DFT results

Q: What does LDA give for triclinic ordered Si2.25Ge0.75N4 (space group P1, triclinic)?
A: The theoretical width of the largest electronic gap close to E_F is 3.902 eV and the theoretical energy gap between occupied and unoccupied states is 3.902 eV.